{"compound": "YPtPdIn", "system": "thin film exposing the (110) face, thickness: approx. 12 Å", "method": "HSE06 hybrid DFT", "density of states within about 0.2 eV of the Fermi level [states/eV per atom]": 0.442}
{"compound": "tetragonal titanium orthosilicate", "space_group": "P-421m", "system": "(001) slab, 5.7 Å thick film", "method": "r2SCAN meta-GGA", "calculated smallest direct gap [eV]": 3.023}
{"compound": "TiIrCuAl", "space_group": "F-43m", "system": "(110) surface, 10.7 Å film", "method": "HISS+SOC", "remark": "doubtful: it includes the strain energy of another functional's geometry", "surface energy [J/m²]": 1.9}
{"compound": "monoclinic Li2MnI5", "space_group": "Cm", "method": "r²SCAN+rVV10", "largest spin moment on one atom [μB]": 4.081}
{"compound": "orthorhombic GaAlN2", "space_group": "Pna21", "system": "(010) slab, 9.4 Å thick film", "method": "TASK", "ionization potential [eV]": 5.9}
{"compound": "tetragonal MgLaPtGe2", "space_group": "I-4m2", "system": "neutral lanthanum-site vacancy, simulation box of 25 atoms", "method": "HSEsol", "density of states within about 0.4 eV of the Fermi level [states/eV per atom]": 0.247}
{"compound": "trigonal InGaSeTe", "space_group": "P3m1", "system": "atomically thin sheet, 1-layer", "method": "HISS", "calculated smallest direct gap [eV]": 1.465}
{"compound": "CuPdBiSe3", "space_group": "P212121", "method": "rMS-RPBEl", "calculated smallest direct gap [eV]": 0.561}
{"compound": "tetragonal TiIr2In", "space_group": "P4/mmm", "system": "(110) slab, 6.3 Å thick film", "method": "r²SCAN+rVV10", "density of states within about 0.2 eV of the Fermi level [states/eV per atom]": 0.842}
{"compound": "rhombohedral IrRh2NiAl4", "space_group": "R-3m", "system": "(10-10) slab, 4.8 Å thick film", "method": "MACE-MPA-0 (machine-learned potential)", "surface energy [J/m²]": 2.0}
{"compound": "orthorhombic Sr3AsBi", "space_group": "Pmmn", "method": "r2SCAN meta-GGA", "mean electron effective mass [electron masses]": 0.23}
{"compound": "tetragonal Hf2NiSi2", "space_group": "P4/mbm", "system": "(100) slab, 6.1 Å thick film", "method": "HSE06 hybrid DFT", "remark": "doubtful: it includes the strain energy of another functional's geometry", "surface energy [J/m²]": 2.1}